Calculated properties

A surface Co atom (bonded to H and 9 Co; level with the adsorbate-free surface's top heavy atom; one of 2 alike) beside the adsorbed product of the step OMe* → H2C=O* + H* (earlier: OMe is adsorbed alone) on adsorbate-free Co (0001) facet (areal coverage of 1.19 per square nanometer) was studied in RPBE ΔSCF on r2SCAN+rVV10 geometries (remark: its calibration, in a metal, may not carry over; the product may have lower forms; about the mean of a spin-split line), where its Co 2p3/2 core-level binding energy relative to E_F (calibrated against one experimental peak) equals 778.12 eV.